Calculations on Sr3MgGe2O8 [P-3m1] with r2SCAN meta-GGA (remark: has imaginary modes) yield a most imaginary phonon frequency of -92 cm-1, a highest phonon frequency of 928 cm-1 and a highest longitudinal phonon frequency at gamma of 928 cm-1.

Calculations on positive charge carriers (holes) in K2GeSe3 [P-1] with r2SCAN+SOC yield a Seebeck coefficient at 900 K (doping 1e+18 per cm³) of 793 μV/K, a Seebeck coefficient at 900 K (doping 1e+19 per cm³) of 595 μV/K, a Seebeck coefficient at 900 K (doping 1e+20 per cm³) of 396 μV/K and a Seebeck coefficient at 900 K (doping 1e+21 per cm³) of 197 μV/K.

Calculations on YAlC [Cmcm] with HSE06+SOC yield a undoped Seebeck coefficient (c, 300 K) of -6 μV/K, a undoped Seebeck coefficient (c, 600 K) of -10 μV/K and a undoped Seebeck coefficient (c, 900 K) of -13 μV/K.

Calculations on positive charge carriers (holes) in Pb2PdCl6 [P21/c] with HSE06+SOC yield a highest power factor over relaxation time (300 K) of 6.8 ×10¹⁰ W/(m K² s), a highest power factor over relaxation time (600 K) of 11 ×10¹⁰ W/(m K² s) and a highest power factor over relaxation time (900 K) of 12 ×10¹⁰ W/(m K² s).

Calculations on UB2O6 (uranyl metaborate) [C2/c] with HSE06 hybrid DFT yield an electronic permittivity of 2.97, a refractive index of 1.72, a birefringence of 0.110, a reflectance below the gap of 0.071 and an electronic polarisability of 10.6 Å³ per formula unit.

Calculations on CaBe2As2 [P-3m1] with r2SCAN+SOC (remark: The undoped crystal's own electrons and holes change the coefficient by 10 μV/K or more up to 10¹⁸ per cm³ at 900 K, and the second set's often at heavier doping and lower temperature too. Those values hang on the gap, and on giving electrons and holes the same relaxation time. r2SCAN usually makes a gap too narrow. HSE06 gives these bands a gap of 1.14 eV) yield a undoped conductivity over relaxation time (a, 600 K) of 0.0026 ×10¹⁸ per Ω m s, a undoped conductivity over relaxation time (a, 900 K) of 0.077 ×10¹⁸ per Ω m s, a undoped conductivity over relaxation time (c, 600 K) of 0.00075 ×10¹⁸ per Ω m s and a undoped conductivity over relaxation time (c, 900 K) of 0.023 ×10¹⁸ per Ω m s.

Calculations on YScO2(O2) [Cm] with r2SCAN meta-GGA yield a highest polar longitudinal frequency of 923 cm-1.

With r2SCAN+U, we obtain for Sr6Co5O15 [C2] (at 600 K) a cubic forces at classical thermal displacements percent of harmonic of 22, a four phonon percent of heat carrying phonons scattering of 20 and a tunnelling percent of conductivity of 46.